the reaction Al(CH3)3F* → Al(CH3)2F* + CH3* on Mo(321)
functional: r2SCAN+rVV10//rev-vdW-DF2
remark: the same calculation in rev-vdW-DF2 missed its lab check; a bond is so stretched that an adsorbate may be little more than its pieces; the barrier may be far too high, as the path may not begin at the reactant's lowest pose; the path may not begin at the reactant's pose
forward activation barrier from the adsorbed reactant: 0.40 eV

aqueous [Zn(NH3)3(OH)]⁺, tetrahedral, singlet
functional: B3LYP-D4/C-PCM with no outer waters
shortest bond length from Zn to ammonia: 2.070 Å
longest bond length from Zn to ammonia: 2.075 Å
Zn–OH bond length: 1.929 Å

ZrO2 (zirconium oxide) [P42/nmc, No. 137], molybdenum dopant on a zirconium site
functional: r2SCAN
remark: this charge state isn't settled
Bader charge of the Mo atom in charge state -2: 1.81 e

third transition state in the aqueous cleavage of the Si-O bond of Si(CH=CH2)(OH)2-OSiH3 (a cluster model of a low-k film or a silane's monolayer) by water (helped by H3PO4), 3 further explicit waters, etchant at 1 mol/L, associative path; at this point: Si-O breaks and H transfer
functional: ωB97M-V/SMD//B3LYP-D4
Wiberg bond index of the Si–O bond to the leaving group: 0.40
intrinsic atomic orbital (IAO) charge on the Si center: 1.76 e
IAO partial charge of the leaving oxygen atom: -0.92 e

hydroxylated β-Ga2O3(010) surface (5.8 terminal OH nm⁻², 5.8 bridging OH nm⁻²), reaction O-GaMe2* + H2O → O-GaMe(OH)* + CH4 (co-reactant's ligand exchange; following O-H* + GaMe3 → O-GaMe2* + CH4; the grafted Ga is bonded to one O and one OH of the surface), 1.37 nm² slab cell
functional: transition-state theory on rev-vdW-DF2//r2SCAN+rVV10
remark: r2SCAN+rVV10 missed its lab check on barriers
base-10 logarithm of the per-site rate (s⁻¹, per free site) of barrier crossing from the gas at 1 Torr and 100 °C: 0.5
base-10 logarithm of the per-site rate (s⁻¹, per free site) of barrier crossing from the gas at 1 Torr and 200 °C: 0.7
base-10 logarithm of the per-site rate (s⁻¹, per free site) of barrier crossing from the gas at 1 Torr and 300 °C: 0.9
base-10 logarithm of the per-site rate (s⁻¹, per free site) of barrier crossing from the gas at 1 Torr and 400 °C: 1.0
log10[k(100 °C)/s⁻¹], starting from the adsorbed state: 2.6
log10[k(200 °C)/s⁻¹], starting from the adsorbed state: 4.8

Si-substituted rutile TiO2 (1 Si_Ti per 8-f.u. cell), commensurately strained (110) film on SnO2, P1 structure, indexed on the ideal rutile cell with a ≤ b
functional: PBEsol on r2SCAN+rVV10 geometries
remark: not checked against measurements; for one orientation of the dopants
mean Z*aa(O): -2.60 e
average Born effective charge of O along the b axis: -2.54 e
⟨Z*cc⟩ of O: -2.81 e

capture of a free electron by vapor-phase InH(OH2) with dissociation to InH⁻ + H2O
functional: ωB97M-V//ωB97X-D3(BJ)
remark: not checked against measurements
thermochemical threshold Eth(0 K): 0.01 eV

HfSiO4 in the amorphous state, reaction Hf-O + NH3 → Hf-NH2 + H-O of one molecule with one Hf-O bond, once the molecule has reacted with one 1.93 Å bond between the attacked Hf (bonded to 6 O) and the leaving O (bonded to 2 Hf, bond angle 144°), selected for its low transition state
functional: r2SCAN+rVV10
remark: a learned potential made the glass; other bonds change too; the attacked bond doesn't fully break
separation between the Hf under attack and the departing O: 2.12 Å
r(Hf_attacked–N_molecule): 2.20 Å
N(molecule)–H(transferred) distance: 3.05 Å
O···H distance (leaving atom to transferred atom): 0.97 Å

MoSi2 (molybdenum silicide) [I4/mmm, No. 139], C11b, tension ∥ [100], all other σij = 0
functional: r2SCAN
remark: past the first instability in r2SCAN
ΔV/V0 at 15% tensile strain: 9.7 %
ΔV/V0 at 16.4% tensile strain: 10.3 %
ΔV/V0 at 17.5% tensile strain: 10.3 %
ΔV/V0 at 18.1% tensile strain: 10.4 %
ΔV/V0 at 18.8% tensile strain: 10.0 %
ΔV/V0 at 20% tensile strain: 9.3 %

Gd/F co-doped Hf0.5Zr0.5O2 (antipolar o-phase, Pbca, 6.25% Gd on cation sites, 3.12% F on anion sites), stress-free, Hf15Zr15Gd2O62F2 SQS supercell, one configuration
functional: HSE06 on r2SCAN+rVV10 geometries
remark: not checked against measurements; 4f levels left out
shift of the highest occupied level from its position in the polar Pca2_1 phase, using anion alignment: -0.11 eV
CBM relative to the polar Pca21 phase's CBM, anion-aligned: -0.16 eV

Si dangling bond back-bonded to two Si and one O near the SiO2/Si(001) interface, 1.2 Å into the Si from interface 1, total charge 0, reaction: Si• + NH3 → Si-NH2 + H
functional: HSE06
remark: one path at one site in one model; the released atom ends up bonded, not free; an end point may not be fully relaxed; more than one step, with one saddle converged; not checked against measurements
ETS − EIS: 0.39 eV

HfCl4 on the bare aluminum (111) surface, molecularly adsorbed at 0.91 per nm²
functional: r2SCAN+rVV10
adsorption-induced work function change: 0.79 eV